Computed values

Task: estimate the GGA-PBE result for rhombohedral AuCu3OS (11-20) in R3m (t_film = 6.6 Å).
Answer: average distance from each atom to its closest neighbor 2.008 Å, film thickness measured between the outermost atomic centers 4.278 Å and smallest interatomic separation 1.923 Å

Task: estimate the DFT-LDA result for a thin (110)-oriented layer of CdO (ca. 14 Å thick, outermost cadmium exchanged for magnesium).
Answer: average distance from each atom to its closest neighbor 2.071 Å, z_max − z_min of the atomic positions 11.85 Å and nearest-neighbor distance between a substituted site and the rest of the film 1.908 Å

Task: estimate the GGA-PBEsol result for tetragonal AgCo (110) in P4/nmm (t_film = 5.8 Å).
Answer: average distance from each atom to its closest neighbor 2.477 Å, film thickness measured between the outermost atomic centers 4.109 Å and smallest interatomic separation 2.245 Å

Task: estimate the GGA-PBE result for rocksalt PbTe (110) in Fm-3m (t_film = 4.6 Å).
Answer: average distance from each atom to its closest neighbor 3.057 Å, film thickness measured between the outermost atomic centers 2.451 Å and smallest interatomic separation 3.057 Å

Q: What does GGA-PBE give for the (001) surface of tetragonal BaO2 in I4/mmm (13.8 Å film)?
A: The average distance from each atom to its closest neighbor is 1.907 Å, the film thickness measured between the outermost atomic centers is 11.96 Å and the smallest interatomic separation is 1.501 Å.

Task: estimate the GGA-PBEsol result for monoclinic AlCu2InO4 (010) in C2/m (t_film = 4.6 Å).
Answer: average distance from each atom to its closest neighbor 1.845 Å, film thickness measured between the outermost atomic centers 3.256 Å and smallest interatomic separation 1.759 Å

Task: estimate the DFT-LDA result for the (100) surface of In2GaAl3As6 in C2/m (20.4 Å film).
Answer: average distance from each atom to its closest neighbor 2.596 Å, film thickness measured between the outermost atomic centers 19.36 Å and smallest interatomic separation 2.455 Å

Task: estimate the GGA-PBE result for a thin (110)-oriented layer of AlAs (ca. 10 Å thick, outermost arsenic exchanged for nitrogen).
Answer: average distance from each atom to its closest neighbor 2.175 Å, z_max − z_min of the atomic positions 6.691 Å and nearest-neighbor distance between a substituted site and the rest of the film 1.865 Å

Task: estimate the GGA-PBE result for tetragonal CdGeSrTe4 (100) in P-42m (t_film = 4.2 Å).
Answer: average distance from each atom to its closest neighbor 2.775 Å, film thickness measured between the outermost atomic centers 2.887 Å and smallest interatomic separation 2.632 Å

Task: estimate the GGA-PBEsol result for orthorhombic CN2Ti3 (010) in Immm (t_film = 4.2 Å).
Answer: average distance from each atom to its closest neighbor 2.048 Å, film thickness measured between the outermost atomic centers 2.251 Å and smallest interatomic separation 2.037 Å

Q: What does GGA-PBEsol give for rhombohedral AlO3Y (11-20) in R-3c (t_film = 7.9 Å)?
A: The average distance from each atom to its closest neighbor is 1.929 Å, the film thickness measured between the outermost atomic centers is 7.137 Å and the smallest interatomic separation is 1.822 Å.

Task: estimate the GGA-PBE result for tetragonal C2HfNb (110) in P4/mmm (t_film = 4.6 Å).
Answer: average distance from each atom to its closest neighbor 2.197 Å, film thickness measured between the outermost atomic centers 2.296 Å and smallest interatomic separation 2.145 Å

Q: What does GGA-PBE give for β-N4Sn3 (0001) (t_film = 3.5 Å)?
A: The average distance from each atom to its closest neighbor is 2.037 Å, the film thickness measured between the outermost atomic centers is 3.024 Å and the smallest interatomic separation is 2.023 Å.

Task: estimate the PBE+D3(BJ) result for a 2D sheet of monoclinic BiSbTe3 in P2/m (1L).
Answer: average distance from each atom to its closest neighbor 3.032 Å, z_max − z_min of the atomic positions 7.529 Å, lattice constant a 4.282 Å and lattice parameter b 7.437 Å

Q: What does GGA-PBEsol give for CuPt-ordered GaInP2 (11-20) (t_film = 8.0 Å)?
A: The average distance from each atom to its closest neighbor is 2.383 Å, the film thickness measured between the outermost atomic centers is 6.769 Å and the smallest interatomic separation is 2.323 Å.

Task: estimate the GGA-PBE result for tetragonal Pb2STe (110) in P4/mmm (t_film = 9.5 Å).
Answer: average distance from each atom to its closest neighbor 3.002 Å, film thickness measured between the outermost atomic centers 6.562 Å and smallest interatomic separation 2.819 Å